{"compound": "GaIn2N2Sb", "space_group": "No. 156", "method": "GGA-PBEsol", "remark": "doubtful", "density of states within about 0.2 eV of the Fermi energy [states/eV per atom]": 0.243}
{"compound": "BiSnCuIn", "space_group": "No. 156", "method": "GGA-PBEsol", "density of states within about 0.2 eV of the Fermi energy [states/eV per atom]": 0.506, "mean Fermi velocity ⟨v_F⟩ [10⁵ m/s]": 8.471}
{"compound": "AlW3NbN5", "space_group": "No. 156", "method": "r²SCAN", "density of states within about 0.2 eV of the Fermi energy [states/eV per atom]": 0.390}
{"compound": "Ni3CoGeSi3", "space_group": "No. 6", "system": "+4.5% shear strain between [100] and [010]", "method": "GGA-PBE", "density of states within about 0.2 eV of the Fermi energy [states/eV per atom]": 0.282}
{"compound": "TaVC", "space_group": "P-3m1", "method": "RPBE", "density of states within about 0.2 eV of the Fermi energy [states/eV per atom]": 0.364}
{"compound": "Al5CuNi4", "space_group": "No. 83", "method": "TPSS", "remark": "doubtful: the average over energy may be far from the value at the Fermi level itself, and can even change the other way", "density of states within about 0.2 eV of the Fermi energy [states/eV per atom]": 0.346}
{"compound": "SnGe", "space_group": "No. 44", "system": "+2.4% uniaxial strain along [010]", "method": "r²SCAN", "density of states within about 0.2 eV of the Fermi energy [states/eV per atom]": 0.062, "E_strained − E_unstrained [meV atom⁻¹]": 4.120, "σ (uniaxial, tension positive) [GPa]": 1.957}
{"compound": "vanadium pentoxide", "space_group": "No. 139", "method": "GGA-PBEsol", "density of states within about 0.2 eV of the Fermi energy [states/eV per atom]": 0.319}
{"compound": "Ti2Zr3N5", "space_group": "No. 139", "method": "PW91", "density of states within about 0.2 eV of the Fermi energy [states/eV per atom]": 0.416}
{"compound": "InGaAsBi", "space_group": "Pmm2", "method": "PBE+D3(BJ)", "remark": "doubtful", "density of states within about 0.2 eV of the Fermi energy [states/eV per atom]": 0.069}
{"compound": "dibarium nitride", "space_group": "No. 166", "method": "GGA-PBE", "density of states within about 0.2 eV of the Fermi energy [states/eV per atom]": 0.616, "mean Fermi velocity ⟨v_F⟩ [10⁵ m/s]": 2.871}
{"compound": "WGeSi", "space_group": "No. 107", "method": "PBE+SOC", "density of states within about 0.2 eV of the Fermi energy [states/eV per atom]": 0.156, "mean Fermi velocity ⟨v_F⟩ [10⁵ m/s]": 4.762}
{"compound": "AlGaW6", "space_group": "No. 200", "system": "+1.2% uniaxial strain along [110]", "method": "GGA-PBEsol", "density of states within about 0.2 eV of the Fermi energy [states/eV per atom]": 0.397, "E_strained − E_unstrained [meV atom⁻¹]": 2.242, "σ (uniaxial, tension positive) [GPa]": 4.000}
{"compound": "MoNbTi2C4", "space_group": "No. 160", "method": "optB88-vdW", "density of states within about 0.2 eV of the Fermi energy [states/eV per atom]": 0.399}
{"compound": "WCo3PtNi3", "space_group": "P-4m2", "system": "-1% uniaxial strain along [110]", "method": "r²SCAN", "density of states within about 0.2 eV of the Fermi energy [states/eV per atom]": 0.802, "spin polarisation of the electronic states near the Fermi level [%]": -29.26, "largest local magnetic moment (spin contribution) [μ_B]": 1.656, "E_strained − E_unstrained [meV atom⁻¹]": 1.066, "σ (uniaxial, tension positive) [GPa]": -2.576}
{"compound": "Hf3Pt", "space_group": "P63/mmc", "system": "at 5 GPa", "method": "LDA (VWN)", "density of states within about 0.2 eV of the Fermi energy [states/eV per atom]": 0.992}
{"compound": "MnAu", "space_group": "No. 221", "method": "GGA-PBE", "remark": "not the ground state", "density of states within about 0.2 eV of the Fermi energy [states/eV per atom]": 0.561, "mean Fermi velocity ⟨v_F⟩ [10⁵ m/s]": 6.615, "spin polarisation of the electronic states near the Fermi level [%]": -42.45, "largest local magnetic moment (spin contribution) [μ_B]": 3.831, "experimental value": "MnAu (distorted CsCl type, P4/mmm): ordered moment = 3.5 μB (for Mn)"}
{"compound": "Al3Cu", "space_group": "No. 65", "method": "GGA-PBE", "density of states within about 0.2 eV of the Fermi energy [states/eV per atom]": 0.351, "mean Fermi velocity ⟨v_F⟩ [10⁵ m/s]": 10.47, "isotropically averaged Drude plasma energy [eV]": 9.671, "orientation-averaged ρλ product [10⁻¹⁶ Ω m²]": 6.795}
{"compound": "manganese", "space_group": "No. 225", "method": "LDA", "density of states within about 0.2 eV of the Fermi energy [states/eV per atom]": 1.418, "mean Fermi velocity ⟨v_F⟩ [10⁵ m/s]": 4.285, "G_H [GPa]": 147.4, "Young's modulus E in the Hill approximation [GPa]": 385.1, "c11 [GPa]": 458.8, "c12 [GPa]": 268.1, "experimental value": "Mn (I-43m): Young's modulus = 197.7 GPa (polycrystal, 298 K); Mn (α, I-43m): shear modulus = 79.5 GPa"}
{"compound": "SnW2S3Se3", "system": "sheet", "method": "GGA-PBEsol", "density of states within about 0.2 eV of the Fermi energy [states/eV per atom]": 0.516}
{"compound": "NiPtSi2", "space_group": "No. 31", "system": "-0.8% biaxial strain in the (100) plane", "method": "r²SCAN", "density of states within about 0.2 eV of the Fermi energy [states/eV per atom]": 0.258}
{"compound": "Ag3Pd", "space_group": "No. 139", "method": "GGA-PBE", "density of states within about 0.2 eV of the Fermi energy [states/eV per atom]": 0.291, "mean Fermi velocity ⟨v_F⟩ [10⁵ m/s]": 10.03}
{"compound": "TiHfSSe3", "space_group": "No. 156", "system": "+1.5% uniaxial strain along [11-20]", "method": "vdW-DF2", "remark": "doubtful", "density of states within about 0.2 eV of the Fermi energy [states/eV per atom]": 0.127}
{"compound": "YScFe4", "space_group": "F-43m", "system": "-1% biaxial strain in the (001) plane", "method": "GGA-PBEsol", "density of states within about 0.2 eV of the Fermi energy [states/eV per atom]": 0.800, "spin polarisation of the electronic states near the Fermi level [%]": 10.92, "largest local magnetic moment (spin contribution) [μ_B]": 1.608, "E_strained − E_unstrained [meV atom⁻¹]": 1.686, "mean in-plane stress (negative in compression) [GPa]": -1.994}